Calculated properties

With rVV10, we obtain for Cl(S) (site 4 of 8) in tantalum niobium tungsten sulfide (Ta2NbWS8) (P3m1) (1 in 32) a substitution energy of -0.67 eV.
With PBEsol, we obtain for Na(Ge) in tetragonal copper cadmium germanium selenide (1 in 4) a substitution energy of 0.80 eV.
With PBEsol, we obtain for N(P) (site 1 of 7) in ordered Ga0.875Al0.125P0.875As0.125 (Cm) (1 in 14) a substitution energy of 0.93 eV.
With PBEsol, we obtain for Cu substituting for Rh (site 2 of 2) in La8Rh5Ag (I-4) (1 in 10) (remark: doubtful) a substitution energy of 1.46 eV.
With r2SCAN, we obtain for Zr substituting for Ta in TaIrSi (Pnma) (1 in 8) a substitution energy of -0.93 eV.
Calculations on Ge(Se) in 1T-tin diselenide (P-3m1) (1 in 18) with r2SCAN+rVV10 (remark: doubtful) yield a substitution energy of 2.64 eV.
With r2SCAN+rVV10, we obtain for Sc substituting for Ge in GeBi2Te4 (R-3m) (1 in 4) a substitution energy of -2.58 eV.
Calculations on Hf(Sc) in ScCuGa2 intermetallic (P4/mmm) (1 in 8) with HSE06 yield a substitution energy of 0.06 eV.
With AM05, we obtain for Sr substituting for La in LaAl3O6 (C2/c) (1 in 4) (remark: doubtful: it includes the strain energy of another functional's geometry) a substitution energy of 3.89 eV.
With MACE-MPA-0 (machine-learned potential), we obtain for Cl(S) in Ge6SSeTe4 (P3m1) (1 in 4) (remark: doubtful: it includes the strain energy of another functional's geometry) a substitution energy of -0.58 eV.
Calculations on Tl(Al) in 2H-silver aluminate (1 in 8) with r2SCAN yield a substitution energy of 8.49 eV.
Calculations on Sb substituting for As (site 2 of 3) in Ca2TiNi3As4 (C222) (1 in 12) with HSE06 yield a substitution energy of 0.76 eV.
With PBEsol, we obtain for Ni substituting for Fe (next to 4 Co and 4 Fe) in Fe2CoGe (F-43m) (1 in 16) a substitution energy of 0.20 eV.
With PET-MAD-S 1.6 (machine-learned potential), we obtain for S(N) (site 4 of 8) in yttrium scandium nitride (Y3Sc5N8) (Cm) (1 in 16) a substitution energy of 0.50 eV.
Calculations on Ge(Si) in cobalt aluminum silicide (Co2AlSi2) (P-3m1) (1 in 18) with HSE06 yield a substitution energy of 0.73 eV.
Calculations on Hf(Sc) in ScTa2Al4 intermetallic (I4/mmm) (1 in 4) with r2SCAN yield a substitution energy of 0.21 eV.
Calculations on C substituting for P (next to 6 Ti) in HfTi3As2P2 (P3m1) (1 in 8) with PET-OMAD-S (machine-learned potential) yield a substitution energy of 1.23 eV.
With PET-MAD-S 1.6 (machine-learned potential), we obtain for Cd(Cu) in YScAgCu intermetallic (P4mm) (1 in 8) a substitution energy of -0.05 eV.
Calculations on Ir(Rh) in calcium rhodium nitride (CaRhN) (P42/mmc) (1 in 8) with r2SCAN+SOC yield a substitution energy of -0.19 eV.
Calculations on Hf substituting for Y in MgYRh (P31m) (1 in 9) with r2SCAN+D3(BJ)-ATM+SOC (remark: doubtful: it includes the strain energy of another functional's geometry) yield a substitution energy of 0.58 eV.
With LDA, we obtain for Ir(Mn) in L10 manganese aluminum (1 in 16) (remark: doubtful: it includes the strain energy of another functional's geometry) a substitution energy of -1.27 eV.
Calculations on N(O) (next to 2 Al and 1 Pt) in platinum aluminum oxide (PtAlO4) (I41md) (1 in 16) with PBEsol yield a substitution energy of 3.89 eV.
Calculations on Pt(Pd) (6-fold site) in La6Pd13Zn4 intermetallic (Im-3m) (1 in 26) with HSE06 (remark: doubtful: it includes the strain energy of another functional's geometry) yield a substitution energy of -0.84 eV.
With PET-MAD-S 1.6 (machine-learned potential), we obtain for Te(Se) (4-fold site) in cobalt gallium selenide (Co4GaSe8) (I-4m2) (1 in 16) a substitution energy of 0.62 eV.
Calculations on In substituting for Zn in SrPtZn (P63/mmc) (1 in 8) with r2SCAN yield a substitution energy of 0.12 eV.
With HSE06, we obtain for Zn(Hg) in stannite-type Cu2HgSiTe4 (1 in 5) a substitution energy of -0.56 eV.
Calculations on Si(Ga) (site 1 of 5) in InGa5PSb5 (P3m1) (1 in 20) with r2SCAN+D3(BJ) (remark: doubtful: it includes the strain energy of another functional's geometry) yield a substitution energy of 1.34 eV.
With r2SCAN, we obtain for Cr substituting for W in WTi2VC4 (P-1) (1 in 4) a substitution energy of 0.24 eV.
With rev-vdW-DF2, we obtain for In(Pd) in calcium palladium ruthenium germanide (CaPdRuGe2) (I-4m2) (1 in 5) (remark: doubtful: it includes the strain energy of another functional's geometry) a substitution energy of 2.36 eV.
Calculations on Lu(Ba) in hexagonal perovskite barium nickelate (1 in 6) with BEEF-vdW (remark: doubtful: it includes the strain energy of another functional's geometry) yield a substitution energy of -0.43 eV.
With LDA, we obtain for Te(Se) in ordered ScSe0.8S0.2 (I4/m) (1 in 12) (remark: doubtful: it includes the strain energy of another functional's geometry) a substitution energy of 1.31 eV.
Calculations on Nb(Ti) in TiMoAuAl intermetallic (Pmmm) (1 in 8) with HSE06 yield a substitution energy of 0.45 eV.